When rhombohedral BeHg3Se2Te2 (space group R3m, no. 160) is calculated with optPBE-vdW, the volume is 31 Å³ per atom.